First-principles data

[PBEsol] Li2Ag4O3 (P-3m1), at 6 GPa: mean density of states in a window of roughly ±0.2 eV centred on E_F = 0.453 states/eV per atom
[PBE] SnGeSe4 (Cmmm, #65): mean density of states in a window of roughly ±0.2 eV centred on E_F = 0.451 states/eV per atom
[PBE] Mg2Ni3Ga (R-3m): mean density of states in a window of roughly ±0.2 eV centred on E_F = 0.464 states/eV per atom
[PBEsol] InHgH2O2 (C2, #5): mean density of states in a window of roughly ±0.2 eV centred on E_F = 0.166 states/eV per atom
[PBEsol] LaPt2Si2 (P4/nmm, #129): mean density of states in a window of roughly ±0.2 eV centred on E_F = 0.527 states/eV per atom
[r2SCAN] LaTiSi2 (Pmn21), +0.5% biaxial strain in the (001) plane: mean density of states in a window of roughly ±0.2 eV centred on E_F = 0.609 states/eV per atom
[PBEsol] Fe6PdNi (P4/mmm, #123), -1.5% biaxial strain in the (001) plane (remark: doubtful): mean density of states in a window of roughly ±0.2 eV centred on E_F = 0.928 states/eV per atom
[PBE] TaNbC2 (P4/mmm, #123): mean density of states in a window of roughly ±0.2 eV centred on E_F = 0.338 states/eV per atom, Fermi-surface average of v_F = 8.470 10⁵ m/s
[LAK] ZrW2MoN4 (P3m1, #156), +3% uniaxial strain along [11-20], other dimensions held: mean density of states in a window of roughly ±0.2 eV centred on E_F = 0.377 states/eV per atom
[PBEsol] TaWRu2 (Pmmm, #47), at 10 GPa: mean density of states in a window of roughly ±0.2 eV centred on E_F = 1.007 states/eV per atom, Fermi-surface average of v_F = 4.431 10⁵ m/s
[PW91] SiC (P-6m2, #187): mean density of states in a window of roughly ±0.2 eV centred on E_F = 0.287 states/eV per atom, Fermi-surface average of v_F = 10.79 10⁵ m/s
[PBE+D3(BJ)] CuSn3O4 (P4mm, #99), +1.6% biaxial strain in the (001) plane, other dimensions held: mean density of states in a window of roughly ±0.2 eV centred on E_F = 0.233 states/eV per atom, ΔE vs. the undeformed cell = 4.897 meV/atom, average of the two in-plane principal stresses (tension taken as positive) = 3.166 GPa